According to rev-vdW-DF2, the dissociation of adsorbed CH3CH2OH into adsorbed CH2CH2OH and H on CH2CHCH2-precovered Ru(0001) (2.9 CH2CHCH2 per nm²) (periodic surface cell of 1.02 square nanometres) (remark: this method missed its lab check on clean surfaces' barriers) has an activation energy from the adsorbed reactant of 0.84 eV and a reverse activation barrier from the separately adsorbed products of 1.00 eV.
At the rev-vdW-DF2 level, the elementary step Zn(C2H5)2* → Zn(C2H5)* + C2H5* on Mo(110) in the presence of 3.6 preadsorbed C2H5 per nm² (periodic surface cell of 1.12 square nanometres) (remark: this method missed its lab check on clean surfaces' barriers; the layer rearranges into a higher form than its reference, and a lower one may exist; an adsorbed state may be short-lived) shows an activation energy from the adsorbed reactant of 0.04 eV.
At the rev-vdW-DF2 level, RhH(PF3)4* dissociation into RhH(PF3)3* and PF3* on Rh(111) with 5.7 preadsorbed CO per nm² (periodic surface cell of 1.57 square nanometres) (remark: this method missed its lab check on clean surfaces' barriers) shows an activation energy from the adsorbed reactant of 0.06 eV.
At the rev-vdW-DF2 level, the reaction Ir(MeCp)(chd)* → Ir(chd)* + (MeCp)* on Ir(111) precovered with 7.4 O per nm² (1.61 nm² cell, chd: 1,3-cyclohexadiene) (remark: this method missed its lab check on clean surfaces' barriers; an adsorbed state may be short-lived; the path may rise further; only an estimate, as no saddle converged) shows an activation energy from the adsorbed reactant of 0.96 eV.
At the optB88-vdW//rev-vdW-DF2 level, loss of one H atom from adsorbed CH3C(CH3)NC(CH3)NCH(CH2)CH2 to the surface, forming CH3C(CH2)NC(CH3)NCH(CH2)CH2* and H*, on Al-terminated NiAl(100) (remark: the same calculation in rev-vdW-DF2 missed its lab check) shows an activation energy from the adsorbed reactant of 1.23 eV.
At the optB88-vdW//rev-vdW-DF2 level, SiF2CH3(ads) → CH3(ads) + SiF2(ads) on C54-TiSi2(131), Si/Ti-terminated, Miller indices referred to axes a < b < c (remark: the same calculation in rev-vdW-DF2 missed its lab check) shows an activation energy from the adsorbed reactant of 0.72 eV.
At the rev-vdW-DF2 level, the reaction O2* → 2 O* on Si-terminated HfSi(210) (axes b < c < a) (remark: this method missed its lab check; it probably has a faster way to split; the saddle is mainly another motion than the bond's breaking) shows an activation energy from the adsorbed reactant of 0.07 eV and an energy of the activated complex relative to the reactant in the gas phase of -2.79 eV.
According to r2SCAN+rVV10//rev-vdW-DF2, the reaction Hf(NH2)Cp2Cl* → HfCp2Cl* + NH2* on Hf/N-terminated HfN(100) (remark: the same calculation in rev-vdW-DF2 missed its lab check) has an activation energy from the adsorbed reactant of 0.79 eV.
According to RPBE//rev-vdW-DF2, the reaction Sc(acac)3* → Sc(CH3C(O)CHC(CH2)O)(acac)2* + H* on Al/Sc-terminated Al3Sc(111) precovered with 4.9 CH3 per nm² (2.03 nm² cell, acac: acetylacetonate) (remark: the reactant is unbound in this method, so this means little) has an activation energy from the adsorbed reactant of 1.22 eV.
According to rev-vdW-DF2, the reaction Rh(CH2CHCH2)(CO)2* → Rh(CO)2* + CH2CHCH2* on Si-terminated MnP-type RhSi(011) (axes b < a < c) precovered with 7.6 Cl per nm² (1.58 nm² cell) (remark: this method missed its lab check on clean surfaces' barriers; the layer rearranges into a higher form than its reference, and a lower one may exist; the barrier may be too high, as the path starts above the reactants' lowest state) has an activation energy from the adsorbed reactant of 0.66 eV.
According to rev-vdW-DF2, the CH3C(CH2)CH3 elimination step Cu(CH3C(CH2)CH3)* ⟶ Cu* + CH3C(CH2)CH3* on an η2-CuAl(001) slab with mixed Al/Cu termination (lattice axes b < c < a) (remark: this method missed its lab check) has an activation energy from the adsorbed reactant of 0.98 eV.
At the rev-vdW-DF2 level, the reaction AlH2(iPr-amd)* → AlH(iPr-amd)* + H* on Al/Cu-terminated θ-CuAl2(101) (iPr-amd: N,N'-diisopropylacetamidinate) (remark: this method missed its lab check) shows an activation energy from the adsorbed reactant of 0.23 eV and an energy of the activated complex relative to the reactant in the gas phase of -1.14 eV.
According to rev-vdW-DF2, Co(CO)2(NO)(a) → Co(CO)(NO)(a) + CO(a) on the cobalt (0001) surface (remark: this method missed its lab check; a ligand is bound by another atom than usual) has an activation energy from the adsorbed reactant of 0.36 eV.
At the RPBE//rev-vdW-DF2 level, Co(CO)3(NO)* dissociation to Co(CO)2(NO)* + CO* on Co-precovered CoAl(110) (Al/Co termination, 17.6 Co adatoms nm⁻²) (periodic surface cell of 0.91 square nanometres) (remark: may include the slab's own magnetism; it may split as it lands; only an estimate, as no saddle converged; further bonds break past the saddle) shows an activation energy from the adsorbed reactant of 0.54 eV.
According to RPBE//rev-vdW-DF2, *AlH(CH3)2Cl → *AlH(CH3)2 + *Cl on the Al/Ru-terminated RuAl(110) facet (remark: the saddle is mainly another motion than the bond's breaking; further bonds break past the saddle) has an activation energy from the adsorbed reactant of 0.00 eV.
At the r2SCAN+rVV10//rev-vdW-DF2 level, the elementary step TaCl5* → TaCl4* + Cl* on the Al termination of Al3Ta(110) at 17.2 nm⁻² H precoverage (periodic surface cell of 1.4 square nanometres) (remark: the same calculation in rev-vdW-DF2 missed its lab check on clean surfaces' barriers; the surface itself rearranges; it may split as it lands; the search may have missed a lower arrangement of the layer; may include a further rebuilding of the surface) shows an activation energy from the adsorbed reactant of 0.10 eV.
At the rev-vdW-DF2 level, the reaction SiHCH3* → CH3* + SiH* on Co/Si-terminated CoSi2(110) (remark: this method missed its lab check) shows an activation energy from the adsorbed reactant of 0.91 eV.
At the r2SCAN+rVV10//rev-vdW-DF2 level, SiCl3N(CH3)2_ad → N(CH3)2_ad + SiCl3_ad on NiSi(010) (Ni/Si-term., b < a < c) (remark: the same calculation in rev-vdW-DF2 missed its lab check; a lower path, on which other bonds change too, may exist; only an estimate, as no saddle converged) shows an activation energy from the adsorbed reactant of 0.24 eV and an energy of the activated complex relative to the reactant in the gas phase of -0.53 eV.
According to rev-vdW-DF2, the splitting of CH3CH(CH3)NCHCH* into CH3CH(CH3)N* and C2H2* on the Ni2Al3(10-11) surface with aluminum as the outermost layer (remark: this method missed its lab check) has an activation energy from the adsorbed reactant of 1.29 eV.
According to RPBE//rev-vdW-DF2, the reaction NiCp(NO)* → Ni(Cp)* + NO* on Si-terminated NiSi2(111) precovered with 5.2 I per nm² (periodic surface cell of 1.15 square nanometres) (remark: an adsorbed state may be short-lived; the reactant is unbound in this method, so this means little) has an activation energy from the adsorbed reactant of 0.42 eV.
At the optB88-vdW//rev-vdW-DF2 level, the dissociation of adsorbed CHNH into adsorbed HCN and H on Pt(111) (remark: the same calculation in rev-vdW-DF2 missed its lab check) shows an activation energy from the adsorbed reactant of 1.37 eV.
At the RPBE//rev-vdW-DF2 level, the reaction Mo(N(CH3)2)4* → Mo(N(CH3)2)3* + N(CH3)2* on Mo/Si-terminated tetragonal MoSi2(110) shows an activation energy from the adsorbed reactant of 0.58 eV and an energy of the activated complex relative to the reactant in the gas phase of -0.03 eV.